Calculated properties

Q: What does r2SCAN give for B2 MnNi(211)?
A: The work function is 4.23 eV.